Simulation summary

r²SCAN predicts that Nb substituting for Ta in TiTaAl4 [Amm2] (1 in 6) has a density of states within about 0.4 eV of the Fermi level of 0.402 states/eV per atom.
RPBE gives a neutral N interstitial in YIr2Si2 [I4/mmm] (25-atom cell) a density of states within about 0.4 eV of the Fermi level of 0.277 states/eV per atom.
GGA-PBEsol predicts that a lead dopant on an indium site in trigonal ordered In$_{0.5}$Ga$_{0.5}$P$_{0.5}$Sb$_{0.5}$ [P3m1, No. 156] (sublattice concentration 1/9) has a density of states within about 0.4 eV of the Fermi level of 0.223 states/eV per atom.
AM05 gives a gold dopant on an iridium site (site 2 of 2) in tetragonal Ir$_{3}$V [I4/mmm, No. 139] (sublattice concentration 1/24) a density of states within about 0.4 eV of the Fermi level of 0.800 states/eV per atom.
LAK gives Ta3NbC4 [I4/mmm] a density of states within about 0.4 eV of the Fermi level of 0.298 states/eV per atom.
GGA-PBE gives a bismuth dopant on a hafnium site (site 3 of 3) in monoclinic ordered Hf$_{0.5}$Ti$_{0.5}$N [C2, No. 5] (dopant: Bi, 16.7%) a density of states within about 0.4 eV of the Fermi level of 0.411 states/eV per atom.
r²SCAN gives trigonal ordered SnSi$_{1.5}$Ge$_{0.5}$C$_{2}$ [P3m1, No. 156] a density of states within about 0.4 eV of the Fermi level of 0.079 states/eV per atom.
r²SCAN gives cubic KPb$_{2}$ [Fd$\bar{3}$m, No. 227] (remark: doubtful) a density of states within about 0.4 eV of the Fermi level of 0.655 states/eV per atom.
GGA-PBEsol gives a neutral titanium monovacancy in cubic ordered Hf$_{0.75}$Ti$_{0.25}$N [Pm$\bar{3}$m, No. 221] (32-site supercell) a density of states within about 0.4 eV of the Fermi level of 0.349 states/eV per atom.
GGA-PBEsol gives Br substituting for Te in PtTe2 [P-3m1] (1 in 18) a density of states within about 0.4 eV of the Fermi level of 0.415 states/eV per atom.
LDA gives trigonal AgAu$_{4}$CuSn$_{6}$ [P3m1, No. 156] a density of states within about 0.4 eV of the Fermi level of 0.350 states/eV per atom.
r²SCAN predicts that a neutral Sn vacancy in rock-salt SnSb [Fm-3m] (32-atom cell) has a density of states within about 0.4 eV of the Fermi level of 0.492 states/eV per atom.
r²SCAN gives B substituting for C in NbWAlC [P-6m2] (1 in 8) a density of states within about 0.4 eV of the Fermi level of 0.407 states/eV per atom.
SCAN gives a neutral niobium monovacancy in rock-salt CNb [Fm$\bar{3}$m, No. 225] (32-site supercell) a density of states within about 0.4 eV of the Fermi level of 0.332 states/eV per atom.
LDA gives a silicon dopant on an iridium site in rutile-type IrO$_{2}$ (sublattice concentration 1/8) a density of states within about 0.4 eV of the Fermi level of 0.422 states/eV per atom.
r²SCAN gives rhombohedral Fe$_{7}$Zn [R$\bar{3}$m, No. 166] (near configuration) a density of states within about 0.4 eV of the Fermi level of 0.626 states/eV per atom, a spin polarisation near the Fermi level of -54.44 %, a net spin moment of the cell of 36.6 μB, a largest spin moment on one atom of 2.748 μB and an interaction energy of the pair (negative for attraction) of 0.048 eV.